First-principles data

Ti2Nb2NiCu3 [Pmm2] / BLYP (remark: doubtful: it includes the strain energy of another functional's geometry) / energy relative to the composition-weighted average of Ti4NiCu3 and Nb4NiCu3 in their Pmm2 forms -8.060 meV atom⁻¹